crystal; space group; case; observed; functional; remark; result
Sc2CH2; No. 164; (0001) in-plane biaxial strain of +1%, no out-of-plane cell relaxation; -; LDA (VWN); -; near-Fermi-level density of states (DOS, window half-width ≈ 0.2 eV) 0.154 states/eV per atom
Y2Ga3Al3; No. 47; -; -; PBEsol; -; bulk elastic modulus 77 GPa
Zr2MoAu; No. 225; -; -; LDA; -; "near-Fermi-level density of states (DOS, window half-width ≈ 0.2 eV) 0.755 states/eV per atom; mean magnitude of the group velocity on the Fermi surface 4.398 10⁵ m/s"
Zn3Cd2In2S8; F222; -3.6% biaxial strain in the (001) plane, other dimensions held; -; HSE06; -; calculated band gap 2.51 eV
MgGeP2O8; No. 12; -1% uniaxial strain parallel to [001]; -; HSE06+BSE; -; "binding energy of the lowest Q = 0 exciton 0.816 eV; n at 589 nm including e–h interaction 1.786"
rock-salt cadmium(II) oxide; -; (001) in-plane biaxial strain of -0.8%; unstrained CdO (rock salt, Fm-3m): smallest direct gap = 2.3 eV; HISS; -; "calculated direct band gap 3.422 eV; strain energy 1.159 meV/atom; average in-plane stress (tensile positive) -1.846 GPa"
Zn2HfSiO6; No. 146; -; -; LDA; -; electron effective mass m* 0.37 m0
ScNi2Al; P4/mmm; -; -; PBEsol; -; formation energy per atom -0.56 eV/atom
Ge7Si9; No. 160; -; -; r2SCAN; without LO-TO splitting; highest phonon wavenumber at q = 0 (without LO–TO splitting) 497 1/cm
Ti6Si2C; No. 189; -; -; r2SCAN; -; formation energy per atom -0.72 eV/atom
Sn3Ge2C; No. 119; +2% uniaxial strain parallel to [001]; -; LDA; -; mean atomic volume 23.7 Å³ per atom
TiFeO3; No. 38; -; -; CHGNet 0.3.0 (machine-learned potential); -; lowest zone-center optical phonon frequency (negative if imaginary) -63.89 1/cm
Sc3InN4; No. 139; +2% [001] uniaxial strain, lateral dimensions fixed; -; r²SCAN0; -; calculated band gap 2.57 eV
HfTaGa; No. 46; -; -; LDA; -; near-Fermi-level density of states (DOS, window half-width ≈ 0.2 eV) 0.424 states/eV per atom
Ag2P; No. 225; -; -; PBEsol; -; mean atomic volume 17.8 Å³ per atom
LaIr2B2N; I4/mmm; -; -; r2SCAN; -; lowest zone-center optical phonon frequency (negative if imaginary) 102.9 1/cm
Ru2RhNiAl4; Pmm2; -3% uniaxial strain along [100]; -; optB86b-vdW; -; mean atomic volume 12.9 Å³ per atom
Al4SnSiSe2; No. 82; -; -; PET-OMat-S (machine-learned potential); -; "polycrystalline transverse sound velocity 2.942 km s⁻¹; Debye temperature from elastic wave velocities 329.5 K"
CsCu3O2; No. 164; -; -; PET-MAD-S 1.6+D3(BJ) (machine-learned potential); -; "Tr(κ_L)/3 at room temperature 1.572 W/mK; κ_L perpendicular to c at room temperature 1.939 W/mK; lattice thermal conductivity κ_L along c at room temperature 0.838 W/mK; isotopically pure lattice thermal conductivity κ_pure at room temperature, averaged over x, y and z 1.582 W/mK"
NaLiCdO2; P3m1; +1.5% biaxial strain in the (11-20) plane; -; r2SCAN; -; strain perpendicular to the (11-20) plane -1.060 %
Nb2Cu; No. 140; -; -; HSE12; -; mean atomic volume 15.9 Å³ per atom
Ti5Ag3; No. 115; -; -; PBEsol; -; lowest zone-center optical phonon frequency (negative if imaginary) 102.3 1/cm
FrSrF3; No. 221; -; -; r2SCAN; -; "mean high-frequency relative permittivity 2.280; directionally averaged long-wavelength refractive index 1.510; double refraction (n_e − n_o) 0.000"
PdCu4Sb; No. 216; -; -; PBEsol; -; bulk elastic modulus 146 GPa